First-principles data

r²SCAN+rVV10 gives Mg$_{2}$Al$_{2}$Se$_{5}$ in P$\bar{3}$m1 an n-type DOS effective mass of 0.23 m_0, an effective density of states in the conduction band at 300 K of 2.7e+18 per cm³, a splitting between the lowest and second-lowest conduction bands of 0.30 eV, an effective mass of holes of 1.8 m_0, a density-of-states mass m$_{d}$* for holes of 4.2 m_0 and an effective valence band density of states (300 K) of 2.2e+20 per cm³.
r²SCAN+rVV10 predicts that CsRbNaBi in P-3m1 has an n-type DOS effective mass of 0.13 m_0, an effective density of states in the conduction band at 300 K of 1.2e+18 per cm³, a splitting between the lowest and second-lowest conduction bands of 1.55 eV, an effective mass of holes of 2.4 m_0, a density-of-states mass m$_{d}$* for holes of 4.1 m_0 and an effective valence band density of states (300 K) of 2.1e+20 per cm³.
r²SCAN+rVV10 predicts that Yb2SI2 in R-3m has an n-type DOS effective mass of 2.0 m_0, an effective density of states in the conduction band at 300 K of 7.1e+19 per cm³, a splitting between the lowest and second-lowest conduction bands of 2.20 eV, an effective mass of holes of 14 m_0, a density-of-states mass m$_{d}$* for holes of 15 m_0 and an effective valence band density of states (300 K) of 1.5e+21 per cm³.
r2SCAN gives NaInP2O7 in P21/c an n-type DOS effective mass of 0.50 m_0, an effective density of states in the conduction band at 300 K of 8.7e+18 per cm³, a splitting between the lowest and second-lowest conduction bands of 1.10 eV, an effective mass of holes of 3.4 m_0, a density-of-states mass m$_{d}$* for holes of 4.7 m_0 and an effective valence band density of states (300 K) of 2.6e+20 per cm³.
r2SCAN gives GdY3(PO4)4 in Cm an n-type DOS effective mass of 44 m_0, an effective density of states in the conduction band at 300 K of 7.3e+21 per cm³, a ΔE to next CB (same spin) of 0.00 eV, an opposite-spin CB edge relative to the overall CB minimum of 1.30 eV, an effective mass of holes of 3.3 m_0 and a density-of-states mass m$_{d}$* for holes of 4.1 m_0.
r2SCAN gives Sr$_{2}$CeNpN$_{4}$ in P2/m an n-type DOS effective mass of 1.2 m_0, an effective density of states in the conduction band at 300 K of 3.2e+19 per cm³, a ΔE to next CB (same spin) of 0.00 eV, an opposite-spin CB edge relative to the overall CB minimum of 0.13 eV, an effective mass of holes of 1.4 m_0 and a density-of-states mass m$_{d}$* for holes of 0.89 m_0.
r²SCAN+U gives NaUI4Cl2 in C2 an n-type DOS effective mass of 11 m_0, an effective density of states in the conduction band at 300 K of 8.8e+20 per cm³, a ΔE to next CB (same spin) of 0.04 eV, an effective mass of holes of 2.6 m_0, a density-of-states mass m$_{d}$* for holes of 6.8 m_0 and an effective valence band density of states (300 K) of 4.4e+20 per cm³.
r²SCAN+rVV10 gives Ba$_{8}$H$_{2}$As$_{4}$O in I4/mmm an n-type DOS effective mass of 0.38 m_0, an effective density of states in the conduction band at 300 K of 5.8e+18 per cm³, a splitting between the lowest and second-lowest conduction bands of 0.13 eV, an effective mass of holes of 0.54 m_0, a density-of-states mass m$_{d}$* for holes of 1.1 m_0 and an effective valence band density of states (300 K) of 2.8e+19 per cm³.
r²SCAN+U predicts that Ca$_{2}$NiTa$_{2}$O$_{8}$ in C2/c has an n-type DOS effective mass of 2.9 m_0, an effective density of states in the conduction band at 300 K of 1.3e+20 per cm³, a ΔE to next CB (same spin) of 0.04 eV, an opposite-spin CB edge relative to the overall CB minimum of 0.57 eV, an effective mass of holes of 4.6 m_0 and a density-of-states mass m$_{d}$* for holes of 4.1 m_0.
r²SCAN+U predicts that Ba3Hf2VO9 in C2/m has an n-type DOS effective mass of 5.3 m_0, an effective density of states in the conduction band at 300 K of 3.1e+20 per cm³, a ΔE to next CB (same spin) of 0.01 eV, an effective mass of holes of 4.9 m_0, a density-of-states mass m$_{d}$* for holes of 5.0 m_0 and an effective valence band density of states (300 K) of 2.8e+20 per cm³.
r²SCAN+U gives Mn$_{3}$NpO$_{6}$F$_{2}$ in C2/m an n-type DOS effective mass of 3.2 m_0, an effective density of states in the conduction band at 300 K of 1.4e+20 per cm³, a ΔE to next CB (same spin) of 0.20 eV, an opposite-spin CB edge relative to the overall CB minimum of 0.50 eV, an effective mass of holes of 2.9 m_0 and a density-of-states mass m$_{d}$* for holes of 3.3 m_0.
r²SCAN+rVV10 gives AgAtCl$_{2}$ in C2/m an n-type DOS effective mass of 0.80 m_0, an effective density of states in the conduction band at 300 K of 1.8e+19 per cm³, a splitting between the lowest and second-lowest conduction bands of 3.11 eV, an effective mass of holes of 0.86 m_0, a density-of-states mass m$_{d}$* for holes of 1.6 m_0 and an effective valence band density of states (300 K) of 5.1e+19 per cm³.
r2SCAN gives Ag2MgSiS4 in I-42m an n-type DOS effective mass of 0.26 m_0, an effective density of states in the conduction band at 300 K of 3.3e+18 per cm³, a splitting between the lowest and second-lowest conduction bands of 1.29 eV, an effective mass of holes of 1.4 m_0, a density-of-states mass m$_{d}$* for holes of 3.1 m_0 and an effective valence band density of states (300 K) of 1.4e+20 per cm³.
r²SCAN+U predicts that U$_{6}$O$_{11}$ in Cm has an n-type DOS effective mass of 6.8 m_0, an effective density of states in the conduction band at 300 K of 4.4e+20 per cm³, a ΔE to next CB (same spin) of 0.01 eV, an opposite-spin CB edge relative to the overall CB minimum of 0.19 eV, an effective mass of holes of 15 m_0 and a density-of-states mass m$_{d}$* for holes of 12 m_0.
r²SCAN+rVV10 predicts that SrGeAs$_{2}$ in I$\bar{4}$2d has an n-type DOS effective mass of 0.95 m_0, an effective density of states in the conduction band at 300 K of 2.3e+19 per cm³, a splitting between the lowest and second-lowest conduction bands of 0.47 eV, an effective mass of holes of 0.26 m_0, a density-of-states mass m$_{d}$* for holes of 0.30 m_0 and an effective valence band density of states (300 K) of 4.2e+18 per cm³.
r²SCAN+U gives Tl$_{4}$VF$_{7}$ in C2/m an n-type DOS effective mass of 16 m_0, an effective density of states in the conduction band at 300 K of 1.6e+21 per cm³, a ΔE to next CB (same spin) of 0.34 eV, a density-of-states mass m$_{d}$* for holes of 24 m_0, an effective valence band density of states (300 K) of 2.9e+21 per cm³ and a valence-band separation E$_{v1}$ − E$_{v2}$ within the VBM spin channel of 0.14 eV.